Crystal & System & Functional & Remark & ΔE vs. 0.937 rocksalt MgO + 0.063 wurtzite BeO [meV per formula unit] \\
\hline
Be-alloyed rock-salt MgO containing 1 Be in place of Mg per 16 formula units & fully relaxed & GGA-PBEsol & not checked against measurements & 100.9 \\